First-principles data

formula  symmetry  case  functional  remark  result
a-In–Ga–Zn–O with cation ratio In:Ga:Zn = 1:1:4  -  O atom (neighbours Ga at 1.86 Å (which has 4 O), Zn at 1.92 Å (4 O), In at 2.09 Å (6 O)), defect-free, quenched sample 5, 1 eV broadening, energy scale calibrated to ZnO's measured peak  r²SCAN with a full core hole  not checked against measurements; a learned potential made the glass  X-ray absorption cross-section σ at O K-edge peak 1 of 2 0.93 Mb; O K-edge XAS peak cross-section (peak 2 of 2) 1.21 Mb
CF(ads) on Ir(100)  -  -  RPBE//rev-vdW-DF2  the same calculation in rev-vdW-DF2 missed its lab check  energy of formation from CH4(g), HF(g) and H2(g) 1.42 eV
SiF2I2 on a NiSi(010) surface terminated by both Ni and Si atoms (indexed with b < a < c)  -  -  detailed balance with unit sticking on optB88-vdW//rev-vdW-DF2  the same calculation in rev-vdW-DF2 missed its lab check on binding energies  base-10 logarithm of the desorption rate constant in s⁻¹ at 200 °C 10.3; base-10 logarithm of the desorption rate constant in s⁻¹ at 300 °C 11.3; base-10 logarithm of the desorption rate constant in s⁻¹ at 400 °C 12.0
monoclinic hafnium dioxide  -  Nb-S pair (Nb_Hf–S_O), charge 0, spin 1/2, on the O site with 3 Hf at a mean 2.08 Å, about C1 symmetry, nucleus: O with 1 Nb at 2.11 Å and 3 Hf at 2.15 to 2.24 Å, 2.11 Å from the atom with the most spin, the higher in isotropic coupling's size of 2 such  r²SCAN on HSE06 geometries  -  quadrupolar coupling constant χ of oxygen-17 0.82 MHz; net unpaired spin inside the atomic Voronoi polyhedron 0.048 electrons
cubic titanium mononitride  Fm-3m  (221) slab, unreconstructed, vicinal to Ti-ended (111), lowest-energy edge termination in PBEsol at midway chemical potentials, whose least coordinated atom is Ti with 3 neighbours, with 0.67 more N atoms per period than the crystal and its terraces would have  LDA on rescaled PBEsol geometries  not checked against measurements  surface energy σ (chemical potentials midway between the pure elements' limits) 3.74 J/m2
2H-MoSe2  P63/mmc  Te on Se's site  r²SCAN+rVV10 with HSE06 band edges  -  only thermodynamically stable charge state 0.00 e
a single Bi adatom at an A step (with a square microfacet) of Ru(0001)  -  -  RPBE  the same calculation in r2SCAN+rVV10 missed its lab check on barriers  E_a for hopping on the upper terrace 0.128 eV; E_a for hopping along the step foot 0.428 eV; E_hop for descent over the step (from the upper edge) 0.335 eV; additional step-edge barrier for hopping down, taken as descent saddle energy minus terrace saddle energy 0.287 eV
a 6-atom Ti cluster on Ag(111)  -  lowest flat-lying form  r²SCAN+rVV10  -  shortest Ti-Ti distance in the cluster 2.45 Å; shortest distance to a surface Ag atom 2.67 Å; net Bader charge of the cluster 2.97 e; m_s of the cluster (Hirshfeld, net) 4.8 Bohr magnetons; adhesion energy of the cluster to the support, without cluster relaxation energy (positive = attractive) 10.14 eV
diamond cubic elemental silicon  Fd-3m  S-Se pair (S_Si–Se_Si), in its lowest form at each charge  HSE  -  change in charged-state formation energy at E_F = VBM, q = +1, hydrostatic ΔV/V = -1.5% 43 meV; change in charged-state formation energy at E_F = VBM, q = +1, hydrostatic ΔV/V = +1.5% -46 meV; ΔE_f at -2% biaxial strain in the (001) plane, lowest-energy defect orientation, q = +1, E_F = E_VBM 94 meV; ΔE_f at +2% biaxial strain in the (001) plane, lowest-energy defect orientation, q = +1, E_F = E_VBM 12 meV; formation enthalpy change of the defect in charge state +1 with uniaxial loading along [110] to -1% strain, preferred orientation, Fermi energy at the valence-band edge 36 meV; formation enthalpy change of the defect in charge state +1 with uniaxial loading along [110] to +1% strain, preferred orientation, Fermi energy at the valence-band edge -25 meV
initially unpassivated rhodium (111) surface with fluorine adsorbed to an areal density of 24.1 atoms/nm²  -  removal of one surface atom as RhF(g), 0.75 nm² cell  r²SCAN+rVV10  not checked against measurements; a rebuilt layer, which a real surface needn't reach; an upper bound; r2SCAN+rVV10's magnetism here may be an artefact  lowest-energy removal cost among the sites examined, any ligands taken off the surface 6.02 eV
cubic diamond (carbon)  -  Cr at a substitutional site, charge +1, 1 unpaired electron, no free-carrier scattering  r²SCAN + T-matrix and Boltzmann transport  this method missed its lab check on dopants that give free carriers; leaves out scattering by the defect's spin or reorientation; rough, as its electronic state depends on the k-points; sensitive to a small gap between the defect's levels  phonon thermal conductivity at 300 K and a defect density of 1 × 10¹⁷ cm⁻³ 2310 W/(m K); k_L (300 K, defect conc. 1e18 cm⁻³) 2110 W/(m K); lattice thermal conductivity κ_l (300 K, 1e19 defects/cm³) 1370 W/(m K); lattice thermal conductivity at 300 K for a defect concentration of 1 × 10²⁰ cm⁻³ 469 W/(m K)
C on Si's site near the interface of Al2O3 on 4H-SiC(0001)  -  1.0 Å into the 4H-SiC from interface 1, the Si face, (0001), of 4H-SiC against Al2O3, at a site bonded to 3 C + 1 O  HISS  one site in one model; a metastable level in HSE06; includes a wider rearrangement of the stack; the same calculation in HSE06 missed its lab check  position of the +2/+1 charge transition level relative to the valence-band maximum of 4H-SiC 0.44 eV; position of the +1/0 charge transition level relative to the valence-band maximum of 4H-SiC 0.01 eV